Calculated properties

According to DFT (PBEsol), monoclinic BaSrV4Mo2O16 [No. 12] has a mean interatomic distance between barium and its 6 nearest neighbouring atoms of 2.819 angstrom and a mean interatomic distance between strontium and its 6 nearest neighbouring atoms of 2.626 angstrom.